Calculated properties

Formula & System & Method & Remark & Threshold recoil energy [eV] & Threshold recoil energy / frozen-atom removal energy \\
\hline
hydroxylated α-Al2O3(0001), with 15.3 bridging OH per nm², then modified (added HF: 0.7 per nm²) & recoil ejection of F from the surface, F sitting 3.22 Å below the top atom, 2-fold coordinated to substrate Al, kicked straight out along the normal, lateral cell area 1.37 nm², 0 K & r2SCAN molecular dynamics & not checked against measurements; it probably comes clear as an ion, and the cost of making it neutral is counted & 9.48 & 1.22 \\
alpha-cristobalite SiO$_2$ (101) (fluorine coverage: 4.9 atoms/nm²) & recoil ejection of SiF from the surface, kick 50° from the outward normal at a random open azimuth to the group SiF as a whole, which has 3 Si-O bonds to the surface and whose Si lies 1.45 Å below the highest atom, 1.63 nm² cell at 0 K & r2SCAN molecular dynamics & not checked against measurements; a weaker kick sends it skimming sideways, and might free it in the end; the threshold for a recoil of one of its atoms alone could be quite different & 29.1 & 1.80 \\